Calculated properties

Y/Al co-doped SrTiO3 perovskite (6 Y replacing Sr and 6 Al replacing Ti per 8 f.u.) (one quasi-random cell, stress-free, space group Pm, pseudocubic axes a ≤ b ≤ c) was studied in PBEsol on r²SCAN+rVV10 geometries (remark: not checked against measurements), where its mean O Born charge Z* parallel to a equals -2.44 e, its ⟨Z*bb⟩ of O equals -2.48 e and its average dynamical effective charge of oxygen in the c direction equals -2.40 e.
Ruddlesden-Popper Sr2TiO4 ((001) film at -1% biaxial strain, space group I4/mmm, the ideal Ruddlesden-Popper cell's axes a ≤ b) was studied in PBEsol on r²SCAN+rVV10 geometries (remark: not checked against measurements), where its mean O Born charge Z* parallel to a equals -2.98 e, its ⟨Z*bb⟩ of O equals -2.98 e and its average dynamical effective charge of oxygen in the c direction equals -2.61 e.
Within PBEsol on r²SCAN+rVV10 geometries, a rutile TiO2/SiO2 (110) superlattice (2 and 1 cation planes in turn, stress-free, space group Cmcm, the ideal rutile cell's axes a ≤ b) (remark: not checked against measurements; functionals give different space groups; one mode may be slightly unstable) is found to have a mean O Born charge Z* parallel to a of -2.62 e, a ⟨Z*bb⟩ of O of -2.62 e and an average dynamical effective charge of oxygen in the c direction of -3.26 e.
Within PBEsol on r²SCAN+rVV10 geometries, rutile TiO2 with 1 Al for Ti and 1 F for O in 8 formula units (lowest arrangement found, (110) film at 0% biaxial strain, space group Cm, the ideal rutile cell's axes a ≤ b) (remark: not checked against measurements) is found to have a mean O Born charge Z* parallel to a of -2.83 e, a ⟨Z*bb⟩ of O of -2.83 e, an average dynamical effective charge of oxygen in the c direction of -3.37 e, a mean F Born charge Z* parallel to a of -1.57 e, a ⟨Z*bb⟩ of F of -1.57 e and an average dynamical effective charge of fluorine in the c direction of -1.69 e.
Within PBEsol on r²SCAN+rVV10 geometries, Ruddlesden-Popper Sr3Ti2O7 with 1 La for Sr and 1 Al for Ti in 2 formula units (lowest arrangement found, stress-free, space group Amm2, the ideal Ruddlesden-Popper cell's axes a ≤ b) (remark: not checked against measurements) is found to have a mean O Born charge Z* parallel to a of -2.83 e, a ⟨Z*bb⟩ of O of -2.83 e and an average dynamical effective charge of oxygen in the c direction of -2.72 e.
a rutile TiO2/SnO2 (100) superlattice (5 and 1 cation planes in turn, stress-free, space group P2/m, the ideal rutile cell's axes) was studied in PBEsol on r²SCAN+rVV10 geometries (remark: not checked against measurements; the rutile cell can't hold a distortion that may lower it), where its mean O Born charge Z* parallel to a equals -2.89 e, its ⟨Z*bb⟩ of O equals -2.96 e and its average dynamical effective charge of oxygen in the c direction equals -3.55 e.
Within PBEsol on r²SCAN+rVV10 geometries, perovskite SrZrO3 (stress-free, space group Pnma, pseudocubic axes a ≤ b ≤ c) (remark: not checked against measurements) is found to have a mean O Born charge Z* parallel to a of -2.80 e, a ⟨Z*bb⟩ of O of -2.82 e and an average dynamical effective charge of oxygen in the c direction of -2.82 e.
a (001) superlattice of rutile TiO2 and SnO2 (1 and 3 cation planes in turn, stress-free, space group Cmmm, the ideal rutile cell's axes a ≤ b) was studied in PBEsol on r²SCAN+rVV10 geometries (remark: not checked against measurements), where its mean O Born charge Z* parallel to a equals -2.33 e, its ⟨Z*bb⟩ of O equals -2.33 e and its average dynamical effective charge of oxygen in the c direction equals -2.61 e.